Crystal, Symmetry, System, Method, Remark, Result, experiment
CsNa8B21O36, I-4, "point defect N_O, 8g site at (0.07, 0.2, 0.53)", r2SCAN with HSE06 band edges, -, transition level above valence band (+1/0) 0.38 eV; transition level below conduction band (+1/0) 6.18 eV; transition level above valence band (0/-1) 2.72 eV; transition level below conduction band (0/-1) 3.84 eV, -
monoclinic HfO2, -, (Ba_Hf + Sn_Hf) complex, DFT (r2SCAN), some electrons of Ba_Hf–Sn_Hf(-4) may be the host's own; the host may rearrange around Ba_Hf–Sn_Hf(-4), transition level above valence band (-2/-4) 4.20 eV, -
3C-SiC, -, "diffusion of silicon-site antimony via silicon vacancies, neutral, unpaired electrons: 1", RPA+ on HSE06's orbitals, The program warned of lost_moment; this method missed its lab check, migration barrier (in all three dimensions) 5.12 eV, -
BN, Fmm2, "(010)-oriented surface, BN termination above BN", r2SCAN+rVV10, -, cleavage energy 24.6 meV/Å²; tensile surface stress averaged over directions 0.0 N/m, -
CrTeI, Pmmn, -, r2SCAN+rVV10, -, exfoliation energy 16.0 meV/Å²; exfoliation energy 57 meV/atom; layer states at Fermi level 0.14 per eV per atom; layer band overlap 0.19 eV; layer work function 5.50 eV, -
AcBi3S6, P2_1/m, "point defect S_i, at the defect's most favorable μ limit", r2SCAN+rVV10 with HSE06 band edges, further charges may be stable, formation energy with Fermi level at valence band top (charge -2) 4.32 eV, -
Ba2Ca(HPO4)2(H2PO4)2, P21/c, "(010) surface, ending in H over O, O, PO and H, from the bulk band edges", DFT (r2SCAN), -, electron affinity 1.06 eV, -
AgMgAlF6, P-31c, "(10-12)-oriented surface, 3 F termination above F, from the bulk band edges", hybrid DFT (HSE06), -, electron affinity 3.04 eV, -
Nb3Cr3N, Fd-3m, "single Cr ↔ Nb site swap, charge: 0", DFT (r2SCAN), -, energy to exchange two nearby atoms 1.54 eV, -
V3C2, R-3c, "(10-10) surface, ending in half a plane of V3C2 over V3C2", DFT (r2SCAN), -, outer atoms move out from slab middle (V) -0.19 Å, -
ThNF, R-3m, Th vacancy, r2SCAN with HSE06 band edges, -, unpaired electrons (charge +2) 0.00; unpaired electrons (charge +1) 1; unpaired electrons (charge 0) 0.00; unpaired electrons (charge -4) 0.00, -
Sr6ScRu2O12, C2/m, "(100)-oriented surface, a half-occupied layer of O termination above O", DFT (r2SCAN), -, outer atoms move out from slab middle (O) -0.31 Å, -
InP, F-43m, "V migration by the interstitial mechanism, zinc-blende, charge +2, unpaired electrons: 3", hybrid DFT (HSE06), -, migration barrier (in all three dimensions) 0.95 eV, -
Mg2SeS, P3m1, "(11-20)-oriented surface, Mg2SeS termination above Mg2SeS", DFT (r2SCAN), -, outer atoms move out from slab middle (S) -0.06 Å; outer atoms move out from slab middle (Se) 0.27 Å, -
CaS3O10, P2_1/c, "point defect C_O, 4e site (0.18, 0.65, 0.35)", DD-RSH-CAM, -, transition level above valence band (+2/+1) 3.69 eV; transition level below conduction band (+2/+1) 6.96 eV; transition level above valence band (+1/0) 4.71 eV; transition level below conduction band (+1/0) 5.94 eV, -
Ga0.867Mn0.133Sb, F-43m, randomly substituted solid solution, r2SCAN+rVV10, -, volume 28.6 Å³/atom, -
CuAu-I ordered InGaAs2, P-4m2, "Ga vacancy, an ordered alloy", DFT (r2SCAN), v_Ga can rearrange into a lower defect, transition level above valence band (-1/-2) 0.25 eV; transition level above valence band (-2/-3) 0.41 eV, -
wurtzite AlN, P63mc, O on N's site next to interstitial N, PBE0, the host may rearrange around O_N–N_i(+1), binding energy (positive if they attract) (O_N(+1) + N_i(0) → O_N–N_i(+1)) 0.30 eV, -
pseudo-scheelite CsReO4, -, "(011)-oriented surface, a half-occupied layer of O termination above Re, a half-occupied layer of O and O", DFT (r2SCAN), -, surface energy 0.20 J/m2, -
ZnCr2Te4, Fd-3m, "(111)-oriented surface, a half-occupied layer of Cr termination above Zn", r2SCAN+rVV10, -, tensile surface stress averaged over directions 0.0 N/m, -
olivine Co2SiO4, -, -, r2SCAN+U, -, energy above hull 0.0 meV/atom; density 4.70 g/cm³, density = 4.63 g/cm³
MgZnSn2As4, I-4, "point defect Mg_Sn, 2d site at (0, 0.5, 0.75), at the chemical potential limit giving the lowest defect formation energy", r2SCAN+rVV10 with HSE06 band edges, further charges may be stable, formation energy with Fermi level in mid gap 1.36 eV, -
YFe2B2, I4/mmm, "(101) surface, ending in B over Fe", DFT (r2SCAN), -, surface energy 2.40 J/m2, -
Y6MoO12, R-3, "oxygen vacancy (V_O) diffusion, ion charge: -2, path: the easiest that leads in all three directions", r2SCAN on a learned potential's paths, "The barrier in all three directions came out 0.07 eV below that of the easiest path, which can't be so. The two calculations differ in their size corrections or in the hops that they took to DFT, and both are that unsure", migration barrier in all three directions 0.76 eV, -
NaPt3B, P6/mmm, "(10-11)-oriented surface, a half-occupied layer of Na termination above 3 Pt", DFT (r2SCAN), -, work function 4.13 eV, -
ZrAu2, I4/mmm, "(101)-oriented surface, Au termination above Zr", DFT (r2SCAN), -, tensile surface stress averaged over directions 1.3 N/m, -
Zr5C4N, R-3m, -, DFT (r2SCAN), -, nearest neighbours (Zr–C) 2.29 Å; nearest neighbours (Zr–N) 2.36 Å, -
Ag2HgGeSeS3, Cm, -, DFT (r2SCAN), -, formation energy -0.28 eV/atom, -
HgCdO2, R-3m, "(10-14)-oriented surface, O termination above HgCd", DFT (r2SCAN), -, filled surface states above valence top 0.54 eV; tensile surface stress averaged over directions 0.0 N/m, -
Al, Fm-3m, "Cr migration by the vacancy mechanism, fcc, on Al's site, paired with a vacancy of Al", DFT (r2SCAN), "The lowest form has the vacancy as far from the guest as the definition allows, so they may repel, and be kept together only by the definition", migration barrier (in all three dimensions) 1.40 eV; top of the highest hop in which the guest moves 1.40 eV; activation energy of diffusion 2.14 eV; vacancy formation energy 0.79 eV; solute-vacancy binding energy (positive if they attract) 0.05 eV, "Al (phase not stated): activation energy of diffusion = 253 kJ/mol (single crystal, for Cr, 859 to 923 K)"
B, Pnnm, "point defect V_B, 4g site at (0.33, 0.98, 0)", DD-RSH-CAM, -, transition level above valence band (+1/0) 1.01 eV; transition level below conduction band (+1/0) 1.11 eV; transition level above valence band (0/-1) 1.73 eV; transition level below conduction band (0/-1) 0.39 eV, -
GdAu, Cmcm, "(110)-oriented surface, Au termination above Gd", DFT (r2SCAN), -, tensile surface stress averaged over directions 0.9 N/m, -